Simulation summary

With r²SCAN+rVV10, we obtain for Br-covered ZrN(100) at a coverage of 14.3 Br atoms/nm², starting from the clean surface (0.84 nm² surface cell) (remark: a rebuilt layer, which a real surface needn't reach; from a provisional projection; its electronic state is in doubt) an initial-state average ICOHP of the back bonds to N left unbroken, for surface Zr that gains 1 added Br neighbors of -3.19 eV and an ICOHP_avg,after of retained Zr–N back bonds for surface Zr coordinated by 1 added Br of -3.54 eV.